Calculations on hexagonal La(CO3)F in P-62m with r²SCAN yield a magnetic moment of 0.0 μB per atom.